DFT results

compound	space group	functional	avg. distance from S to its 2 NNs [angstrom]	avg. distance from Te to its 2 NNs [angstrom]
Ge2S2SeTe	Cm, no. 8	rVV10	2.292	2.621